LiRhBi2 (P-3m1) by the Boltzmann equation for a metal (on r2SCAN's electron-phonon coupling, with PBEsol's spin-orbit correction) => r2SCAN electron mean free path at room temperature, including any spin-orbit correction 5.2 nm, phonon-limited electrical resistivity at room temperature (r2SCAN, including any spin-orbit correction) 30.61 μΩ cm, ρ(300 K) for 8 nm × 8 nm wire (r2SCAN, SOC-corrected where applicable) 38.0 μΩ cm, Drude transport lifetime τ$_{tr}$ at room temperature 6.7 fs, ρ$_{max}$/ρ$_{min}$ over directions (r2SCAN, SOC-corrected where applicable) 2.25, ρ$_{ph}$(300 K) along the best-conducting direction (r2SCAN, SOC-corrected where applicable) 24.94 μΩ cm
MnNiLiO$_4$ (Imma, No. 74), temperature: 300 by HSE (remark: without scattering by spins, k-mesh untested) => largest principal value of the lattice thermal conductivity tensor at room temperature (HSE06, phonon BTE) 27.16 W/m·K, HSE06-BTE average κ$_{lat}$ at room temperature with no isotope scattering 25.30 W/m·K, HSE06 lattice thermal conductivity in the a direction at room temperature from the phonon BTE 26.90 W/m·K, lattice thermal conductivity along the b axis at room temperature from the Boltzmann transport equation with HSE06 27.16 W/m·K, BTE-predicted c-direction phonon thermal conductivity κ$_{ph}$ at room temperature in HSE06 19.99 W/m·K
ordered Mg$_{0.8}$Cd$_{0.2}$Se (P3m1, No. 156) by AMSET without the carriers' screening of phonons (r2SCAN's bands fitted to HSE06's, with spin-orbit coupling) => Fröhlich scattering fraction for electrons in the impurity-free crystal at 900 K 95 %, thermoelectric power factor (PF) anisotropy ratio, best/worst axis, with electron doping optimised for the best axis (AMSET, T = 900 K) 70.6, maximum n-type power factor along the best axis at 900 K (AMSET) 2.9 μW/(cm K²), electron conductivity σ$_n$ at 900 K (10¹⁹ electrons/cm³, AMSET) 32 S/cm, μ$_e$ (n = 10¹⁹ cm⁻³, 900 K, AMSET) 20 cm²/(V s)
GaPdSm (Pnma, No. 62), (201) surface by r²SCAN => vacuum work function 3.48 eV
GaBi$_3$O$_6$ (Cmc2$_1$, No. 36) by HSE => high-frequency dielectric constant 4.94, lowest Γ-point optical vibrational wavenumber -74 cm-1, highest phonon frequency at Γ with the non-analytical term correction 711 cm-1
Ag2HgSnSe4 (Pmn21) by HSE06+D3 => computed E$_g$^dir 0.51 eV, density ρ 6.56 g/cm3, ΔE vs. competing phases 13 meV/atom [lab value: density 6.523 g/cm³ (orthorhombic, calculated from X-ray data)]
AlCuTeS (Cc, No. 9) by AMSET without the carriers' screening of phonons (r2SCAN's bands fitted to HSE06's, with spin-orbit coupling) => Fröhlich scattering fraction for electrons in the impurity-free crystal at 600 K 93 %, thermoelectric power factor (PF) anisotropy ratio, best/worst axis, with electron doping optimised for the best axis (AMSET, T = 600 K) 1.2, maximum n-type power factor along the best axis at 600 K (AMSET) 30.5 μW/(cm K²), electron conductivity σ$_n$ at 600 K (10¹⁹ electrons/cm³, AMSET) 85 S/cm, μ$_e$ (n = 10¹⁹ cm⁻³, 600 K, AMSET) 53 cm²/(V s)
TaYN$_2$ (Pnma, No. 62), (110) surface by r²SCAN => E$_{surf}$ 1.81 J/m^2